First-principles data

ILi [#194] by r2SCAN+D3(BJ) => Debye temperature from elastic constants 201.3 K [observed: ILi (rocksalt, Fm-3m): Debye temperature 178 K (from elastic constants, low-temperature limit)]
C20H14S2 [#14], pressure: 1 GPa by r2SCAN+D3(BJ) => direction-averaged hole mass mh (harmonic mean) 1.843 m_e
C16H10ZnN4O2 [#2], pressure: 2 GPa by vdW-DF3-opt2 => direction-averaged hole mass mh (harmonic mean) 1.827 m_e
Ga2PdPtSc2 [#187] by PBEsol => second-order elastic constant C33 146.4 GPa, second-order elastic constant C44 38.99 GPa, Poisson's ratio (Hill) 0.320, polycrystalline longitudinal sound velocity 4.725 km/s, transverse acoustic velocity vT in polycrystalline form 2.430 km/s, Debye temperature from elastic constants 317.3 K
NY3Zn [#123] by r²SCAN => DOS within ~0.2 eV of EF 0.886 states/eV per atom
As4B3Ga3Sb2 [#156], with the lattice vectors of Al3B3As4Sb2 by r²SCAN => reflectivity at 589 nm 35.44 %, index of refraction at 589 nm 3.879, imaginary part of the refractive index at 589 nm 0.479, index of refraction at 193 nm 1.399, imaginary part of the refractive index at 193 nm 2.914
YPd4Cu2Si [R-3m], -1.5% biaxial strain in the (0001) plane by v2-sregTM => DOS within ~0.2 eV of EF 0.464 states/eV per atom
Co2O3Rb [#166] by PBE+U => max. atomic spin moment ms 1.340 Bohr magnetons
Br5ClGeRb2 [#107], +0.8% isotropic strain within the (001) plane by HSE06 => calculated direct gap Eg,dir 2.186 eV
C30H12O4 [P-1], at 4 GPa by rVV10 => direction-averaged hole mass mh (harmonic mean) 1.165 m_e
H8SeSr8Te3 [#12] by DD-r2SCANH => calculated direct gap Eg,dir 3.063 eV
CaCl6Hf [#148] by PBEsol => bulk modulus B0 16 GPa